Simulation summary

PBEsol + spin-orbit coupling gives BaIr2GaAs in I4mm an electron phonon coupling lambda of 0.22, a three lowest branches share of lambda of 43 %, a superconducting temperature of 0.00 K, a superconducting temperature anisotropic of 0.00 K, a Sommerfeld coefficient with phonon enhancement of 3.5 mJ/(K² mol of formula units) and a states of both spins at Fermi level of 0.24 per eV per atom.
r2SCAN gives Pt2Te3 in R-3m an electron phonon coupling lambda of 0.26, a three lowest branches share of lambda of 26 %, a superconducting temperature of 0.00 K, a superconducting temperature anisotropic of 0.00 K, a Sommerfeld coefficient with phonon enhancement of 4.1 mJ/(K² mol of formula units) and a states of both spins at Fermi level of 0.27 per eV per atom.
PBEsol + spin-orbit coupling predicts that Rh6Sn5B2 in P-62m has an electron phonon coupling lambda of 0.18, a three lowest branches share of lambda of 14 %, a superconducting temperature of 0.00 K, a superconducting temperature anisotropic of 0.00 K, a Sommerfeld coefficient with phonon enhancement of 9.5 mJ/(K² mol of formula units) and a states of both spins at Fermi level of 0.26 per eV per atom.
r2SCAN predicts that CaMg2Rh in Pnma has an electron phonon coupling lambda of 0.25, a three lowest branches share of lambda of 19 %, a superconducting temperature of 0.00 K, a superconducting temperature anisotropic of 0.00 K, a Sommerfeld coefficient with phonon enhancement of 5.7 mJ/(K² mol of formula units) and a states of both spins at Fermi level of 0.49 per eV per atom.
PBEsol + spin-orbit coupling gives ThHg2 in P6_3/mmc an electron phonon coupling lambda of 0.27, a three lowest branches share of lambda of 25 %, a superconducting temperature of 0.00 K, a superconducting temperature anisotropic of 0.00 K, a Sommerfeld coefficient with phonon enhancement of 3.7 mJ/(K² mol of formula units) and a states of both spins at Fermi level of 0.41 per eV per atom.
r2SCAN predicts that TbRu2CP in Cmcm has an electron phonon coupling lambda of 0.30, a three lowest branches share of lambda of 13 %, a superconducting temperature without 4f moments of 0.00 K, a superconducting temperature anisotropic without 4f moments of 0.00 K, a Sommerfeld coefficient with phonon enhancement of 4.5 mJ/(K² mol of formula units) and a states of both spins at Fermi level of 0.30 per eV per atom.
PBEsol gives URh3B in Pm-3m an electron phonon coupling lambda (carriers by spin, minority) of 0.082 and a transport electron phonon coupling (carriers by spin, minority) of 0.079.
r2SCAN predicts that cubic CuSe2 has an electron phonon coupling lambda of 0.61, a three lowest branches share of lambda of 25 %, a superconducting temperature of 2.0 K, a superconducting temperature anisotropic of 2.1 K, a superconducting temperature by McMillan's formula of 2.3 K and a superconducting temperature by Allen and Dynes formula of 2.3 K. Measurements on CuSe2 (Pa-3) find a superconducting temperature of 2.4 K (pyrite, synthesized under high pressure).
r2SCAN predicts that Y3Ru2Ge3 in Cmcm has an electron phonon coupling lambda of 0.37, a three lowest branches share of lambda of 12 %, a superconducting temperature of 0.13 K, a superconducting temperature anisotropic of 0.28 K, a superconducting temperature by McMillan's formula of 0.15 K and a superconducting temperature by Allen and Dynes formula of 0.15 K.
PBEsol gives kagome Fe3Sn2 an electron phonon coupling lambda (carriers by spin, minority) of 0.23 and a transport electron phonon coupling (carriers by spin, minority) of 0.25.
PBEsol gives FeCo4Ni4 in I4/mmm an electron phonon coupling lambda (carriers by spin, minority) of 0.44 and a transport electron phonon coupling (carriers by spin, minority) of 0.48.
r2SCAN predicts that C14 Laves phase ZrRu2 has an electron phonon coupling lambda of 0.86, a three lowest branches share of lambda of 12 %, a superconducting temperature of 7.6 K, a superconducting temperature anisotropic of 8.3 K, a superconducting temperature by McMillan's formula of 7.9 K and a superconducting temperature by Allen and Dynes formula of 8.3 K. As measured, it has a superconducting temperature of 1.84 K (C14).